DFT results

Formula & Symmetry & Method & Position of the reflectivity dip [nm] & Reflectance at the dip [%] \\
\hline
PtZnBi & F-43m & r²SCAN & 710 & 49 \\
ZrRhIrPt & Pmmm & r²SCAN & 600 & 47 \\
AgTi$_{2}$ZrN & #123 & r²SCAN & 550 & 49 \\
Ca3Ag2Au2 & Cmmm & r²SCAN & 580 & 55 \\
LaNiIn & C2/m & r²SCAN & 540 & 48 \\
Ca$_2$Cu$_4$Sn$_3$Ge & P-4m2 & r²SCAN & 510 & 36 \\
LaY$_3$Se$_4$ & P6$_3$/mmc & r²SCAN+rVV10 & 400 & 8 \\
CaMgSi$_2$ & Pnma & r²SCAN & 580 & 40 \\
ScCo$_2$Sn & Fm-3m & r²SCAN & 720 & 42 \\
Mg$_4$Ag$_{15}$Al & P4/mmm & r²SCAN & 470 & 53 \\
Co2ZrIn & Fm-3m & r²SCAN & 630 & 45 \\
BaCaMg$_2$Ga$_2$ & P-3m1 & r²SCAN & 550 & 46 \\